First-principles data

Formula & System & Theory & Remark & Saddle-point energy relative to the initial site, ZPE not included [eV] \\
\hline
outward diffusion of S at the Si-terminated NbSi2(10-12) surface & 1.0 S atoms/nm², from its most stable site 2.15 to 4.3 Å deep to that up to 2.15 Å deep & rev-vdW-DF2 & not checked against measurements; metastable, as a structure with a displaced host atom lies over 1 eV lower; the saddle leads to a state with a displaced host atom; not the effective barrier, as the route passes a lower minimum that would trap the atom & 0.10 \\
inward diffusion of H at the Al/Rh-terminated RhAl(110) surface & the most weakly bound atom of an adsorbed layer of 10.6 H atoms/nm² (8 per cell), with the others left on the surface, from its most stable site up to 2.15 Å deep to that 2.15 to 4.3 Å deep & BEEF-vdW on rescaled rev-vdW-DF2 geometries & not checked against measurements; not the effective barrier, as the route passes a lower minimum that would trap the atom & 0.43 \\
outward diffusion of Si at the Al-terminated Al3Ta(110) surface & 1.4 Si atoms/nm², from its most stable site 2.15 to 5 Å deep to that on the surface & BEEF-vdW on rescaled rev-vdW-DF2 geometries & not checked against measurements; metastable, as a structure with a displaced host atom lies over 1 eV lower; the saddle leads to a state with a displaced host atom; not the effective barrier, as the route passes a lower minimum that would trap the atom & 0.44 \\
outward diffusion of F at the Ni/Si-terminated NiSi(010) surface & axes b < a < c, 1.7 F atoms/nm², from its most stable site 2.15 to 4.3 Å deep to that up to 2.15 Å deep & r2SCAN+rVV10 on rescaled rev-vdW-DF2 geometries & not checked against measurements; a lower route may have been missed; the saddle leads to a state with a displaced host atom; not the effective barrier, as the route passes a lower minimum that would trap the atom & 0.16 \\
subsurface C migration toward the (100) surface of W & 1.2 C nm⁻², initial state: lowest-energy site 2.15–4.3 Å deep, final state: lowest-energy site ≤ 2.15 Å deep & RPBE on rescaled rev-vdW-DF2 geometries & not checked against measurements; not the effective barrier, as the route passes a lower minimum that would trap the atom & 1.71 \\
outward diffusion of P at the Ir(111) surface & 1.7 P atoms/nm², from its most stable site 2.15 to 4.3 Å deep to that on the surface & BEEF-vdW on rescaled rev-vdW-DF2 geometries & not checked against measurements; a host atom moved far off its site; a lower minimum on the inner side makes the barrier from there higher; the saddle leads to a state with a displaced host atom; not the effective barrier, as the route passes a lower minimum that would trap the atom & 0.54 \\